Computed values

trigonal Mn$_{2}$Cu$_{2}$Ca$_{3}$Sb$_{4}$ [P-3m1, No. 164], neutral antimony vacancy (3-fold site), 33-atom supercell | PBEsol | N(E) within ~0.4 eV of E$_{F}$ 0.397 states/eV per atom | total spin moment per cell 0.070 μ_B | max. atomic spin moment m$_{s}$ 3.776 μ_B | spin polarization near the Fermi level -0.49 %
Ag7Cu2 [C2/m], (100) surface, 4.3 Å film | HSE06 | electron work function 4.33 eV
1T-NbTe2 [P-3m1], Zr substituting for Nb, 1 in 9 | r2SCAN+SOC | N(E) within ~0.4 eV of E$_{F}$ 0.586 states/eV per atom
monoclinic Sn$_{5}$CdSe$_{6}$ [C2/m, No. 12], neutral selenium-on-tin antisite defect (site 3 of 3), supercell size: 36 atoms, reference: pure elements | r²SCAN | E$_{form}$ 1.00 eV